Simulation summary

Formula & Space group & Functional & Formation energy per atom [eV atom⁻¹] \\
\hline
Tl3GaF6 & R-3 & r²SCAN+rVV10 & -2.4 \\
triclinic NiSiP2 & P-1, no. 2 & DFT (PBE) & -0.3 \\
BaCaCu3O5 & Cmmm & DFT (r2SCAN) & -1.7 \\
CoMn7O12 & C2/c & r²SCAN+U & -1.9 \\
hexagonal RbZnP & P63/mmc, no. 194 & r²SCAN+rVV10 & -0.6 \\
orthorhombic lithium cobalt silicate & Pmn21, no. 31 & DFT (r2SCAN) & -2.3 \\
cubic HgCo2O4 & Fd-3m, no. 227 & DFT (r2SCAN) & -1.0 \\
MgCuZn & P63/mmc & DFT (r2SCAN) & -0.1 \\